Computed values

[Boltzmann equation in r2SCAN+U] MgCo2MnO6 (R3), temperature: 300: mean width of the phonons, as a share of their frequency, at 300 K by the Boltzmann equation in r2SCAN+U = 0.56 %, share of the lattice thermal conductivity that is tunnelling between modes at 300 K by the Boltzmann equation in r2SCAN+U = 0.49 %
[Boltzmann equation in r2SCAN+U] W4SiO12 (C2/c), temperature: 300: mean width of the phonons, as a share of their frequency, at 300 K by the Boltzmann equation in r2SCAN+U = 7.12 %, share of the lattice thermal conductivity that is tunnelling between modes at 300 K by the Boltzmann equation in r2SCAN+U = 53.58 %